Simulation summary

compound; space group; system; functional; remark; result
polar Pca2₁ ZrO2 containing Ca on 3.12% of cation sites together with compensating O-site vacancies on 1.56% of O sites; -; clamped to the polar phase's (001) plane at -2% biaxial strain, in its own lowest orientation, one quasi-random Zr31CaO63 cell; r²SCAN; not checked against measurements; relative energy (polar Pca2_1 film = 0) -23.4 meV per formula unit
a 4-layer stack of MoSe2 in AbA BcB AbA BcB stacking; -; sites lettered from the bottom, anions in capitals, doped by two symmetric gates, carriers at 300 K, atoms held fixed; rev-vdW-DF2 with spin-orbit coupling; "not checked against measurements; rough if the carriers fill a light pocket"; "EF − EV at p = 3×10¹³ cm⁻² -55 meV; EF − EV at p = 1×10¹³ cm⁻² -9 meV; EF − EV at p = 0.3×10¹³ cm⁻² 30 meV; EF − E_CBM at an electron doping of 0.3×10¹³ cm⁻² -62 meV; EF − E_CBM at an electron doping of 1×10¹³ cm⁻² -28 meV; EF − E_CBM at an electron doping of 3×10¹³ cm⁻² 7 meV"
α-cristobalite SiO2(101) surface with 4.9 single silanols/nm²; -; "etch step (*NH)(*O)2SiF + HF(g) + NH3(g) → (*NH)(*O)SiF2 + *OH + NH3(g) (HF breaking the Si-O back bond, with NH3 as the proton's relay; NH in place of one of the site's O neighbours), 1.63 nm² cell"; HSE06-D3(BJ)//r2SCAN+rVV10 with a ωB97M-V cluster correction; "r2SCAN+rVV10 missed its lab check on barriers; a barrierless path may exist; the saddle may be that of another motion"; "saddle-point energy relative to the separated-reactant asymptote -0.26 eV; reverse activation barrier measured from an intermediate state 0.16 eV"
SrAuSi3; I4mm; r2SCAN structure; PBEsol + Boltzmann transport with a constant mean free path; "the same calculation in r2SCAN missed its lab check; so anisotropic that a polycrystal's value can lie far from the mean"; "apparent Hall density at T = 295 K based on the magnitude of the average RH 0.921 ×10²² cm⁻³; μ_Hall/ℓ (T = 295 K, MFP ℓ in nm) 3.89 cm²/Vs"
β-Si3N4; P63/m; interstitial Rh, charge -1, atom: Si with 4 N at 1.76 to 1.81 Å and 1 Rh at 2.46 Å, 2.5 Å from the defect; r²SCAN; -; "ground-state Bader charge of Si 2.95 e; Δq_Bader(Si) relative to the pristine bulk -0.13 e"
hexagonal gallium nitride; P63mc, hexagonal; magnesium on the gallium sublattice at a threading edge dislocation with b = 1/3⟨11-20⟩, Burgers vector 1/3⟨11-20⟩, line along [0001], glide plane (1-100), core structure: 5/7 ring, one defect per 10.4 Å of line; r²SCAN; not checked against measurements; "ε(0/-1) − E_VBM,bulk at the core 1.29 eV; 0/-1 charge-state transition energy in the bulk crystal, away from the dislocation, referenced to the bulk valence band edge 0.07 eV"
zinc oxide; -; complex formed by a Na substitutional on Zn and the O vacancy, charge -1, atom: O with 3 Zn at 1.92 to 1.93 Å and 1 Na at 2.17 Å, 2.2 Å from the defect; r2SCAN ΔSCF; such values missed their lab check; "EB(O 1s) − EB(O 1s, perfect crystal) -1.08 eV; initial-state component of the oxygen 1s XPS chemical shift, referenced to the defect-free host -1.21 eV; screening contribution to the O 1s binding-energy shift with respect to the pristine crystal 0.13 eV"
tetragonal Ta3Be2; P4/mbm, tetragonal; -; RPBE; "not checked against measurements; the phonons aren't converged"; "electron-phonon coupling constant λ 0.582; transport e-ph coupling strength in the a direction, λtr,a 0.591; c-axis transport electron–phonon coupling constant 0.645; ω_log 15.1 meV"
Al2SiO5-on-GaN heterostructure with (0001) substrate orientation; -; "N atom (bonded to 1 Si at 1.89 Å and 3 Ga at 1.93 to 2.01 Å; 0.8 Å into the GaN from the interface at the N face (000-1) of GaN) in a stack"; HSE; one small model of the interface; ground-state IAO charge of N -0.87 e
SiBrI2 adsorbed on the Si-terminated C54 TiSi2(111) surface; -; -; rev-vdW-DF2; -; "minimum adsorbate–surface Si–Ti distance 2.57 Å; shortest Si_ads–Si_surf distance 2.80 Å; minimum adsorbate–surface I–Si distance 3.05 Å; bromine–silicon bond length in the adsorbate 2.31 Å; largest Si-I bond length inside the adsorbate 2.63 Å"
amorphous 1:2:1 indium-gallium-zinc oxide; -; "O atom (bonded to 3 Ga; 2.92 Å from the defect) at an O vacancy (charge 0; the missing O was bonded to 3 Ga; nearest metals Ga at 1.6 Å, Ga at 1.8 Å, Ga at 2.4 Å, Zn at 2.7 Å and Ga at 3.5 Å)"; r²SCAN; "not checked against measurements; a learned potential made the glass; with the core hole its sign may differ"; "initial-state ΔBE(O 1s) vs. the O mean in the defect-free film 0.08 eV; initial-state ΔBE(O 1s) vs. the same atom without the defect 0.21 eV"
the reaction cyclo[CH(SiI2)CHCHCHCH]* → cyclo[CH(SiI)CHCHCHCH]* + I* on Si-terminated hexagonal MoSi2(10-11); -; -; harmonic transition-state theory on rev-vdW-DF2; "this method missed its lab check on barriers; the surface itself rearranges; no saddle, as the path falls straight to the products"; "log10(k1/s⁻¹), forward step, T = 200 °C 7.9; log10(k1/s⁻¹), forward step, T = 300 °C 8.5; log10(k1/s⁻¹), forward step, T = 400 °C 9.0; log10 of the reverse rate constant in s⁻¹ at 300 °C, per site at unit coverages -1.1"
Hf vacancy on Si-terminated C49 HfSi2(021); -; ideal cut; RPBE; "not checked against measurements; its lowest form is Si vacancy plus Hf vacancy plus Si adatom; a lower form of the defect may exist; another, rearranged cut of this plane is lower; this ideal face wouldn't be stable in equilibrium"; E_f,eff (300 °C, stoichiometric bulk reference) 0.96 eV
the reaction WCl2* → WCl* + Cl* on Si-terminated tetragonal WSi2(112); -; -; optB88-vdW//rev-vdW-DF2; this method puts whole depositions too far uphill; reaction energy with each species adsorbed separately -0.41 eV
substitutional point defect Cr_B in an unsupported h-BN monolayer; -; -; dielectric-dependent range-separated hybrid r2SCAN; such values missed their lab check; "ε(+/0) − Ev 0.83 eV; charge-state transition energy E(+1/0) on the absolute vacuum scale -7.02 eV; acceptor ionization energy (0/−) 6.08 eV; charge-state transition energy E(0/-1) on the absolute vacuum scale -1.76 eV"
tetragonal copper dialuminide; I4/mcm, tetragonal; Rh substitutional on Al; PBEsol + defect scattering theory; not checked against measurements; Tr(Δρ0)/(3c) (c → 0) 11.1 μΩ cm per at.%